DFT results

At the PBEsol (partly with r2SCAN force constants) + T-matrix and Boltzmann transport level, oxygen incorporated on the phosphorus sublattice (O_P) in GaP (charge state +1, free-carrier scattering neglected, defect concentration 1 × 10²⁰ cm⁻³) (remark: the same calculation in r2SCAN missed its lab check on dopants that give free carriers; the defect's scattering is probably a little low; rough, as an atom is too loosely held to be harmonic) shows a lattice thermal conductivity at 200 K of 39.1 W/(m K), a lattice thermal conductivity at 400 K of 24.4 W/(m K) and a lattice thermal conductivity at 600 K of 17.9 W/(m K).
At the r2SCAN+rVV10 level, a C atom (bonded to 2 H, N and C) of intact adsorbed BuNH2 on a-Al₂O₃ with OH coverage of 7.2 nm⁻² (θ = 0.90 nm⁻²) (remark: one small patch, and a learned potential made the glass; the surface is metastable, as it has a lower form) shows a shortest bond length C-H of 1.09 Å, a longest bond length C-H of 1.10 Å, a bond length C-N of 1.49 Å, a bond length C-C of 1.52 Å and a height above the adsorbate-free surface's top heavy atom of 0.5 Å.
According to HSE06 on r2SCAN geometries, an O atom (bonded to 2 In, 1 Ga and 1 Zn; 3.83 Å from the defect) at an O vacancy (charge +2; the missing O was bonded to 1 In, 1 Ga and 1 Zn; nearest metals In at 2.6 Å, Zn at 2.9 Å and Zn at 3.4 Å) in low-density amorphous InGaZnO₄ (5.24 g/cm³) (remark: such values missed their lab check; a learned potential made the glass; includes a lasting rearrangement of the glass) has a quadrupole coupling C_Q of ¹⁷O of 5.73 MHz.
According to optB88-vdW//rev-vdW-DF2, CH₂C* on Si-terminated C54-TiSi₂(111) (remark: the same calculation in rev-vdW-DF2 missed its lab check) has a formation energy (against CH4(g) and H2(g)) of 2.32 eV.